Computed values

[r2SCAN meta-GGA] MoTi5Zn4 [P4/mmm], neutral Ti vacancy (site 3 of 3), supercell size: 40 atoms: mean radial displacement of the defect's first coordination shell (positive outward) = -0.071 Å, largest displacement magnitude among host-lattice atoms = 0.255 Å
[r2SCAN meta-GGA] Ti2NbCN2 [I4/mmm], neutral C vacancy, 30-atom cell: mean radial displacement of the defect's first coordination shell (positive outward) = 0.077 Å, largest displacement magnitude among host-lattice atoms = 0.125 Å